Q: What does HSE06 on r2SCAN geometries give for a Zn atom (bonded to 4 O; 2.33 Å from the defect) at an O vacancy holding one H (charge +1; as H on metal; the missing O was bonded to 1 Ga and 2 Zn; nearest metals Ga at 1.5 Å, Zn at 2.0 Å, Zn at 2.6 Å, Ga at 2.9 Å and Ga at 2.9 Å) in amorphous InGaZnO4 (cooled at 3 K/ps) (remark: such values missed their lab check; a learned potential made the glass; includes a lasting rearrangement of the glass)?
A: The quadrupole coupling C_Q of ⁶⁷Zn is 20.5 MHz.